When a neutral Si-site vacancy (VSi) (site 5 of 7) in GeSi11 in Pmm2, no. 25 (in the germanium-rich limit, using a cell of 24 atoms) is calculated with PBE (remark: doubtful: it includes the strain energy of another functional's geometry), the defect formation enthalpy ΔH_f is 3.05 eV.

When RbAuO(110) surface in I4/mmm, no. 139 (14.0 Å thick film) is calculated with LDA (remark: doubtful: it includes the strain energy of another functional's geometry), the surface formation energy is 0.35 J m-2.